[DFT-r2SCAN] Sr2Mg6Zn (space group C2/m): ⟨q_Bader⟩(Sr) = 1.22 e, ⟨q_Bader⟩(Mg) = -0.03 e, ⟨q_Bader⟩(Zn) = -2.29 e